PBEsol run on C2 Si1 Ti1 in P-4m2, -2.4% isotropic strain within the (110) plane finished: strain perpendicular to the (110) plane = 3.170 %